SnGe<sub>2</sub>Si<sub>2</sub> (space group Imm2), neutral antisite Ge on the Sn sublattice (site 2 of 2), 30-site supercell
functional: hybrid DFT (HSE06)
calculated largest eigenvalue gap in the neighborhood of the Fermi level: 0.616 eV
calculated energy of the lowest unoccupied state relative to the highest occupied state: 0.616 eV

InGaZnO<sub>4</sub> (space group R3m), Be incorporated on the Zn sublattice, sublattice concentration 1/7
functional: hybrid DFT (HSE06)
calculated largest eigenvalue gap in the neighborhood of the Fermi level: 3.207 eV
calculated energy of the lowest unoccupied state relative to the highest occupied state: 3.207 eV
measured: undoped InGaZnO4 (phase not stated): band gap = 3.4 eV

In<sub>4</sub>Ga<sub>4</sub>Se<sub>5</sub>Te<sub>3</sub> (space group Pm), Sb incorporated on the Te sublattice (site 3 of 3), sublattice concentration 1/6
functional: HSE06+D3(BJ)
remark: doubtful: the result may owe much to the strain of another method's geometry
calculated largest eigenvalue gap in the neighborhood of the Fermi level: 0.892 eV

Mg2Cd2Zn3S7 (space group P1), neutral Mg interstitial, 28-atom cell
functional: DFT (r2SCAN)
calculated largest eigenvalue gap in the neighborhood of the Fermi level: 1.581 eV
calculated energy of the lowest unoccupied state relative to the highest occupied state: 1.581 eV

K<sub>2</sub>BaMgP<sub>2</sub>O<sub>8</sub> (space group P-3m1), Sn incorporated on the P sublattice, sublattice concentration 1/6
functional: DFT (PBEsol)
calculated largest eigenvalue gap in the neighborhood of the Fermi level: 3.431 eV
calculated energy of the lowest unoccupied state relative to the highest occupied state: 0.366 eV

Cs<sub>3</sub>AuO (space group P6<sub>3</sub>/mmc), neutral missing O atom, 30-site supercell
functional: TM
calculated largest eigenvalue gap in the neighborhood of the Fermi level: 1.196 eV
calculated energy of the lowest unoccupied state relative to the highest occupied state: 0.000 eV

chalcopyrite CuGaTe<sub>2</sub> (space group I-42d)
functional: N12
calculated largest eigenvalue gap in the neighborhood of the Fermi level: 0.402 eV
calculated energy of the lowest unoccupied state relative to the highest occupied state: 0.402 eV
measured: band gap = 1.24 eV (chalcopyrite)

Zn<sub>4</sub>S<sub>3</sub>Te (space group P-4m2), neutral antisite Te on the S sublattice (site 2 of 2), 32-site supercell
functional: HISS+SOC
calculated largest eigenvalue gap in the neighborhood of the Fermi level: 2.350 eV
calculated energy of the lowest unoccupied state relative to the highest occupied state: 2.350 eV

zinc-blende CdSe (space group F-43m), Sc incorporated on the Cd sublattice, sublattice concentration 1/16
functional: hybrid DFT (HSE06)
calculated largest eigenvalue gap in the neighborhood of the Fermi level: 1.576 eV
calculated energy of the lowest unoccupied state relative to the highest occupied state: 0.000 eV
measured: undoped CdSe (zincblende, F-43m): band gap = 1.7 eV (300 K)

MnSe (space group Amm2)
functional: hybrid DFT (HSE06)
calculated largest eigenvalue gap in the neighborhood of the Fermi level: 2.434 eV
calculated energy of the lowest unoccupied state relative to the highest occupied state: 2.434 eV
maximum atom-resolved spin moment: 4.535 Bohr magnetons
measured: MnSe (NaCl type, Fm-3m): band gap = 2.5 eV

Mg<sub>25</sub>Sn<sub>2</sub>Te<sub>27</sub> (space group R3m), dopants far apart
functional: hybrid DFT (HSE06)
remark: doubtful
calculated largest eigenvalue gap in the neighborhood of the Fermi level: 1.852 eV
calculated energy of the lowest unoccupied state relative to the highest occupied state: 1.852 eV

GaB<sub>4</sub>As<sub>5</sub> (space group Cm), Si incorporated on the Ga sublattice, sublattice concentration 1/5
functional: hybrid DFT (HSE06)
calculated largest eigenvalue gap in the neighborhood of the Fermi level: 1.051 eV
calculated energy of the lowest unoccupied state relative to the highest occupied state: 0.000 eV

InGa<sub>6</sub>P<sub>2</sub>As<sub>5</sub> (space group Imm2), Al incorporated on the Ga sublattice (site 5 of 6), sublattice concentration 1/12
functional: hybrid DFT (HSE06)
calculated largest eigenvalue gap in the neighborhood of the Fermi level: 1.430 eV
calculated energy of the lowest unoccupied state relative to the highest occupied state: 1.430 eV

Al<sub>2</sub>Se<sub>3</sub> (space group I4<sub>1</sub>md), In incorporated on the Al sublattice, sublattice concentration 1/16
functional: SCAN
calculated largest eigenvalue gap in the neighborhood of the Fermi level: 2.726 eV
calculated energy of the lowest unoccupied state relative to the highest occupied state: 2.726 eV
measured: undoped Al2Se3 (α): band gap = 3.1 eV

Ge8S3Se4Te (space group Pm)
functional: hybrid DFT (HSE06)
calculated largest eigenvalue gap in the neighborhood of the Fermi level: 1.359 eV
calculated energy of the lowest unoccupied state relative to the highest occupied state: 1.359 eV

CuNO<sub>3</sub> (space group R-3c)
functional: LC-ωPBE
calculated largest eigenvalue gap in the neighborhood of the Fermi level: 6.399 eV
calculated energy of the lowest unoccupied state relative to the highest occupied state: 6.399 eV